Simulation summary

Formula	Space group	Functional	Theoretical smallest direct gap [eV]	Theoretical E_g^SOC [eV]
orthorhombic Ga₂Ca₂S₅	Pbca	HSE	3.67	3.67